Computed values

## rhombohedral Hg₂AsI [R3̄m]
DFT (PBEsol) results
E_form: -0.05 eV/atom

## orthorhombic IrNiSi₂ [Pmc2₁]
MACE-MPA-0 (machine-learned potential) results
E_form: -0.59 eV/atom